Q: What does one-shot HSE06 on r2SCAN+rVV10 orbitals and geometries give for an unsupported (100) nanosheet comprising 8 cationic layers of t-ZrO<sub>2</sub> (P42/nmc) (HCl adsorbed on both surfaces at 3 per 37 Å² each, indexed to lattice parameters 3.6, 3.6 and 5.2 Å) (remark: not checked against measurements; rough, as the bare film leaves this phase)?
A: The total-energy change on adsorption per HCl added to the pristine slab (negative if stabilizing) is -1.110 eV.

Task: estimate the PBEsol on r2SCAN+rVV10 geometries result for a vacuum-separated HfO<sub>2</sub> (011) slab containing 8 cation planes and constructed from the non-centrosymmetric orthorhombic structure (space group Pca2_1) (polar axis along c, 3 HCl adsorbed on each surface per 37 Å² cell) (remark: not checked against measurements; includes the effect of the field from its faces' net charge; it may have no barrier to the lower form; rough, as the bare film leaves this phase; only metastable).
Answer: total-energy change on adsorption per HCl added to the pristine slab (negative if stabilizing) -1.064 eV

Q: What does one-shot HSE06 on r2SCAN+rVV10 orbitals and geometries give for an unsupported (112) nanosheet comprising 8 cationic layers of t-Hf<sub>0.5</sub>Zr<sub>0.5</sub>O<sub>2</sub> (P42/nmc) (cations ordered in alternating Hf and Zr planes, 5 H<sub>2</sub>O added to each face of the 37 Å² surface cell, Miller indices for a 3.6 × 3.6 × 5.2 Å cell) (remark: the same calculation in r2SCAN+rVV10 missed its lab check; the film left that phase as it relaxed, and what it became depends on the search; rough, as the bare film leaves this phase)?
A: The total-energy change on adsorption per H<sub>2</sub>O added to the pristine slab (negative if stabilizing) is -1.045 eV.